Calculated properties

Calculations on a (11-20)-oriented Hf4C3N surface (space group R-3m, No. 166) (film 6.6 angstroms in thickness) with r²SCAN yield a density of states within about 0.2 eV of the Fermi energy of 0.309 states/eV per atom.